Calculated properties

crystal	symmetry	case	theory	remark	result
Sr3Mg3Sb4	I-43d	-	r²SCAN	-	net magnetization 0.00 μB per atom
Zn2As2O7	P21/c	-	r²SCAN	-	ΔEf -1.48 eV/atom
orthorhombic Tl2Ba21F48	Immm, orthorhombic	-	r²SCAN	-	net magnetization 0.00 μB per atom
tetragonal Y4ScSi3	I4/mcm, tetragonal	-	r²SCAN	-	bulk modulus 76 GPa
orthorhombic HoPt	Pnma, orthorhombic	(210)-oriented surface	r²SCAN	-	specific surface energy 1.19 J/m²
monoclinic MnCoSi2	P21, monoclinic	(10-2)-oriented surface	r²SCAN	-	WF 4.47 eV
rhombohedral CsRb2Bi2Nb3O12	R32, rhombohedral	-	r²SCAN	-	V/N 19.9 A^3/atom
orthorhombic CuZnNiTeO6	Ibca, orthorhombic	-	r²SCAN	-	ΔEf -1.16 eV/atom
LaYPb6	Fm-3m	(111) surface, slab: large	RPBE	-	E_ads(H) from RPBE 0.29 eV; RPBE-calculated adsorption energy E_ads for CO -0.75 eV; RPBE-calculated ΔE_ads(H) − ΔE_ads(CO) 1.04 eV
D019 MgCd3	-	(10-10)-oriented surface	r²SCAN+rVV10	-	WF 4.12 eV
hexagonal UReB4	P-6m2, hexagonal	-	r²SCAN	-	largest atom-resolved magnetic moment 1.32 μB; saturation magnetisation μ_0M_s 0.32 T; magnitude of the spin polarization at the Fermi level 7 %; magnetic energy difference ΔE = E_other − EFM (lowest-energy other order) 10 meV per magnetic atom
MgZn3O4	P63mc	-	r²SCAN	no self-trapped carrier was found	self-trapped hole (STH) binding energy 0.00 eV